{"compound": "gas-phase ion-pair formation e⁻ + NiCl2(OMe2) → NiCl2⁻ + Me2O⁺ + e⁻", "method": "CCSD(T)//ωB97X-D3(BJ)", "remark": "not checked against measurements", "thermochemical threshold energy at 0 K [eV]": 7.87}
{"compound": "the gas-phase dissociative ionization e⁻ + Cu(nacnac)(SMe2) → Cu(nacnac)⁺ + Me2S + 2 e⁻", "system": "nacnac: N,N'-dimethyl-2,4-pentanediiminato", "method": "ωB97M-V//ωB97X-D3(BJ)", "remark": "not checked against measurements", "thermochemical threshold energy at 0 K [eV]": 7.59}
{"compound": "gas-phase dissociative electron attachment e⁻ + Pt(MeCp) → Pt⁻ + MeCp", "method": "CCSD(T)//ωB97X-D3(BJ)", "remark": "not checked against measurements", "thermochemical threshold energy at 0 K [eV]": 0.58}
{"compound": "e⁻ + SiF3(hmds) → SiF3⁻ + hmds (gas-phase DEA)", "system": "hmds: bis(trimethylsilyl)amido", "method": "B2GP-PLYP-D3(BJ)//ωB97X-D3(BJ)", "remark": "not checked against measurements", "thermochemical threshold energy at 0 K [eV]": 3.10}
{"compound": "gas-phase dissociative electron attachment e⁻ + PdCp(OH) → PdCp + OH⁻", "method": "CCSD(T)//ωB97X-D3(BJ)", "remark": "not checked against measurements; a ground state's spin is unsure; a structure keeps a stray imaginary mode", "thermochemical threshold energy at 0 K [eV]": 1.01}
{"compound": "gas-phase dissociative ionization e⁻ + SeMe(NHtBu) → SeMe⁺ + NHtBu + 2 e⁻", "method": "ωB97M-V//ωB97X-D3(BJ)", "remark": "not checked against measurements", "thermochemical threshold energy at 0 K [eV]": 11.10}
{"compound": "the gas-phase dissociative electron attachment e⁻ + Hf(iPr)(NMe2)3 → Hf(iPr)(NMe2)2⁻ + NMe2", "method": "ωB97M-V//ωB97X-D3(BJ)", "remark": "not checked against measurements", "thermochemical threshold energy at 0 K [eV]": 4.12}
{"compound": "gas-phase dissociative electron attachment e⁻ + Fe(C2Me2)(CO)4 → Fe(C2Me2)(CO)3⁻ + CO", "system": "C2Me2: 2-butyne", "method": "ωB97M-V//ωB97X-D3(BJ)", "remark": "not checked against measurements; the double hybrid and the other functionals disagree", "thermochemical threshold energy at 0 K [eV]": -0.75}
{"compound": "the gas-phase dissociative electron attachment e⁻ + MoFCl5 → MoFCl4 + Cl⁻", "method": "CCSD(T)//ωB97X-D3(BJ)", "remark": "not checked against measurements; some of this molecule's thresholds have a large triples correction", "thermochemical threshold energy at 0 K [eV]": -2.19}
{"compound": "gas-phase dissociative ionization e⁻ + Cu(acac)(C2Me2) → Cu(acac)⁺ + MeC≡CMe + 2 e⁻", "system": "C2Me2: 2-butyne, acac: acetylacetonato", "method": "B2GP-PLYP-D3(BJ)//ωB97X-D3(BJ)", "remark": "not checked against measurements; the double hybrid and the other functionals disagree", "thermochemical threshold energy at 0 K [eV]": 10.16}
{"compound": "the gas-phase dissociative ionization e⁻ + Fe(C4H6)(CO) → Fe(C4H6) + CO⁺ + 2 e⁻", "system": "ligand: butadiene", "method": "CCSD(T)//ωB97X-D3(BJ)", "remark": "not checked against measurements; some of this molecule's thresholds have a large triples correction", "thermochemical threshold energy at 0 K [eV]": 15.78}
{"compound": "gas-phase dissociative ionization e⁻ + BMe2(tBu) → BMe2 + tBu⁺ + 2 e⁻", "method": "B2GP-PLYP-D3(BJ)//ωB97X-D3(BJ)", "remark": "not checked against measurements", "thermochemical threshold energy at 0 K [eV]": 10.60}
{"compound": "dissociative electron attachment to gas-phase WCl5(NiPr2) yielding WCl4(NiPr2)⁻ + Cl", "method": "r2SCAN-D4//ωB97X-D3(BJ)", "remark": "not checked against measurements", "thermochemical threshold energy at 0 K [eV]": -0.28}
{"compound": "gas-phase dissociative ionization e⁻ + Pt(CO)2(thf) → Pt(CO)2 + THF⁺ + 2 e⁻", "system": "thf: tetrahydrofuran", "method": "B2GP-PLYP-D3(BJ)//ωB97X-D3(BJ)", "remark": "not checked against measurements", "thermochemical threshold energy at 0 K [eV]": 9.71}
{"compound": "the gas-phase dissociative electron attachment e⁻ + CrCp(NH2) → CrCp⁻ + NH2", "method": "PBE0-D3(BJ)//ωB97X-D3(BJ)", "remark": "not checked against measurements", "thermochemical threshold energy at 0 K [eV]": 2.73}
{"compound": "gas-phase dissociative ionization e⁻ + Ge(SMe)4 → Ge(SMe)3 + SMe⁺ (rearranged) + 2 e⁻", "method": "B2GP-PLYP-D3(BJ)//ωB97X-D3(BJ)", "remark": "not checked against measurements", "thermochemical threshold energy at 0 K [eV]": 11.04}
{"compound": "gas-phase ion-pair formation e⁻ + Ti(vinyl)(NMe2)3 → Ti(vinyl)(NMe2)2⁺ + NMe2⁻ + e⁻", "method": "ωB97M-V//ωB97X-D3(BJ)", "remark": "not checked against measurements", "thermochemical threshold energy at 0 K [eV]": 8.72}
{"compound": "the gas-phase ion-pair formation e⁻ + MnCl(CO)3 → Mn(CO)3⁺ + Cl⁻ + e⁻", "method": "CCSD(T)//ωB97X-D3(BJ)", "remark": "not checked against measurements; some of this molecule's thresholds have a large triples correction", "thermochemical threshold energy at 0 K [eV]": 7.59}
{"compound": "hfac⁺ (rearranged) + CuF + 2 e⁻ dissociative-ionization channel of e⁻ + CuF(hfac) in the gas phase", "system": "hfac: hexafluoroacetylacetonato", "method": "PBE0-D3(BJ)//ωB97X-D3(BJ)", "remark": "not checked against measurements", "thermochemical threshold energy at 0 K [eV]": 13.44}
{"compound": "the gas-phase dissociative electron attachment e⁻ + HfCp(OMe) → HfCp⁻ + OCH3", "method": "CCSD(T)//ωB97X-D3(BJ)", "remark": "not checked against measurements; spin-contaminated", "thermochemical threshold energy at 0 K [eV]": 4.85}
{"compound": "gas-phase ion-pair formation e⁻ + Zr(OMe)3(OSiMe3) → Zr(OMe)2(OSiMe3)⁺ (rearranged) + OCH3⁻ + e⁻", "method": "PBE0-D3(BJ)//ωB97X-D3(BJ)", "remark": "not checked against measurements", "thermochemical threshold energy at 0 K [eV]": 8.94}
{"compound": "gas-phase dissociative electron attachment e⁻ + InMe2Ph → InMe2 + Ph⁻", "method": "CCSD(T)//ωB97X-D3(BJ)", "remark": "not checked against measurements", "thermochemical threshold energy at 0 K [eV]": 2.15}
{"compound": "gas-phase dissociative ionization e⁻ + SeMe(NHtBu) → Se(NHtBu)⁺ + CH3 + 2 e⁻", "method": "CCSD(T)//ωB97X-D3(BJ)", "remark": "not checked against measurements", "thermochemical threshold energy at 0 K [eV]": 9.93}
{"compound": "hfac⁺ (rearranged) + GeCl3 + 2 e⁻ dissociative-ionization channel of e⁻ + GeCl3(hfac) in the gas phase", "system": "hfac: hexafluoroacetylacetonato", "method": "PBE0-D3(BJ)//ωB97X-D3(BJ)", "remark": "not checked against measurements", "thermochemical threshold energy at 0 K [eV]": 12.84}